formula & symmetry & functional & B$_0$ [GPa] \\
\hline
Ba2IrO3 & Immm & DFT-r2SCAN & 109 \\
Nb8PdSi2Sb4 & I-42m & DFT-r2SCAN & 159 \\
RbLi2BiCl6 & R-3, rhombohedral & r2SCAN+rVV10 & 17 \\
BaSe3 & P-421m & r2SCAN+rVV10 & 37 \\